Calculated properties

With LDA, we obtain for LiNbO3-type ZnSnO₃ a CBM effective mass of 0.21 m₀.
Calculations on In₂Al₃GaTe₅Se [Cm] with LDA yield a CBM effective mass of 0.23 m₀.
Calculations on W₃MoS₄Te₄ [Cm] with rVV10 yield a CBM effective mass of 0.96 m₀.
Calculations on CuAgZnBr4 [P222] with PBEsol yield a CBM effective mass of 0.24 m₀.
With PBEsol, we obtain for K2Sn4SeS7 [P1] a CBM effective mass of 0.81 m₀.
With rSCAN, we obtain for ZnTe [R-3m] (remark: doubtful) a CBM effective mass of 0.17 m₀. Experimentally, ZnTe (F-43m) has an electron mass of 0.12 m_e (average weighted mass).
With HSEsol, we obtain for K₅AuI₄ [I4/mmm] a CBM effective mass of 0.62 m₀.
With MS-PBEl, we obtain for Ag2Cu4AsPS8 [Pm] a CBM effective mass of 0.24 m₀.
With r2SCAN, we obtain for an atomically thin sheet of LuScS₂Br₂ [Pmm2] (2L) a CBM effective mass of 1.16 m₀.
Calculations on Ga₄TeS₃ [Cm] with TASK yield a CBM effective mass of 0.41 m₀.
Calculations on an atomically thin sheet of WMoSeTe₃ [Pmn2₁] (2L) with MVS yield a CBM effective mass of 0.48 m₀.
Calculations on BiAs₅Sb₂Se₄Te₈ [Pm] with r2SCAN+D3(BJ) (remark: doubtful: the gap is so narrow that the bands may be inverted) yield a CBM effective mass of 0.16 m₀.
Calculations on ScAl₃As₄S₁₆ [I4̄] with r2SCAN yield a CBM effective mass of 0.76 m₀.
Calculations on a sheet of ZrS2Br2 [P-1] (4 layers) with rVV10 (remark: doubtful) yield a CBM effective mass of 3.35 m₀.
With PBEsol+D3(BJ), we obtain for Bi4Se3O4 [Amm2] (remark: doubtful) a CBM effective mass of 0.41 m₀.
With r2SCAN+rVV10, we obtain for an atomically thin sheet of Pt₂SSe₂Te [P2₁] (1L nanosheet) (remark: doubtful) a CBM effective mass of 0.65 m₀.
With LDA, we obtain for KAgF6 [R-3m] (remark: doubtful) a CBM effective mass of 1.88 m₀.
With r2SCAN+rVV10, we obtain for K3ScH6 [C2/m] a CBM effective mass of 0.85 m₀.
Calculations on an atomically thin sheet of alpha-MgCl₂ (2L) with LDA yield a CBM effective mass of 0.36 m₀.
With WC, we obtain for Rb₅ClI₄ [Immm] a CBM effective mass of 0.35 m₀.
Calculations on MgZn₄S₄Te [R3m] with r2SCAN yield a CBM effective mass of 0.19 m₀.
With SCAN, we obtain for LaAlNb₂O₈ [P2] (remark: doubtful) a CBM effective mass of 3.97 m₀.
Calculations on BaLaNO [Pca2₁] with r2SCAN+D3(BJ) (remark: doubtful: it relaxed to a cell whose proportions differ from the given one's by over 8%) yield a CBM effective mass of 0.46 m₀.
With r2SCAN+D3(BJ), we obtain for an atomically thin sheet of MgSn₂O₃ [Pmmn] (1L nanosheet) a CBM effective mass of 0.78 m₀.